GLLB-SC run on Zn4TeSeS2 (Cm), 1 + 1 superlattice finished: mean electron mass = 0.16 m_e
DFT (PBE) run on rhombohedral ordered CuTa0.5Nb0.5O3 (R-3, #148), superlattice period 1 + 1 finished: mean electron mass = 0.57 m_e
DFT (PBE) run on rhombohedral ordered ScAl0.5Ga0.5O3 (R3, #146) finished: mean electron mass = 0.61 m_e
DFT (PBE) run on LiScSeS (P-6m2), 3 + 3 superlattice (remark: doubtful: differences from other cells or methods may come from unequal k-meshes, smearings or other settings) finished: mean electron mass = 1.07 m_e
DFT (PBE) run on tetragonal ordered AlSb0.5As0.5 (P-4m2, #115), superlattice period 3 + 3 finished: mean electron mass = 0.17 m_e
DFT-LDA run on orthorhombic Al2GaPAs2 (Imm2, #44) finished: mean electron mass = 0.21 m_e
DFT (PBEsol) run on h-ScN finished: mean electron mass = 0.33 m_e
LDA (VWN) run on Al2AsP (R3m), 1 + 1 superlattice finished: mean electron mass = 0.32 m_e
DFT (PBEsol) run on PbZrO3 (P4mm) finished: mean electron mass = 0.33 m_e
DFT-LDA run on rhombohedral ordered KCl0.5Br0.5 (R-3m, #166) finished: mean electron mass = 0.38 m_e
DFT (PBE) run on paraelectric TaLiO3 (remark: doubtful) finished: mean electron mass = 0.65 m_e
DFT (PBE) run on tetragonal ordered BaTe0.5Se0.5 (P4/nmm, #129), superlattice period 2 + 2 (remark: doubtful) finished: mean electron mass = 0.32 m_e